Computed values

bare InP(110), neutral Mg atom on In's site, A = 1.47 nm² per surface cell by r²SCAN+rVV10 => average bond length between Mg in the outermost atomic layer and its host neighbors 2.49 Å, average bond length between Mg in the second atomic layer and its host neighbors 2.55 Å, mean Mg–host bond length d_avg at a site in the third atomic layer 2.52 Å, mean Mg-host bond length, fourth atomic layer 2.52 Å, mean bond length ⟨d(Mg–host)⟩ for Mg at a site in the 6th atomic layer 2.52 Å